Calculated properties

According to rev-vdW-DF2, freestanding monolayer h-BN with As substituted at the B site has a most stable charge state for E<sub>F</sub> at midgap of 0.00 e.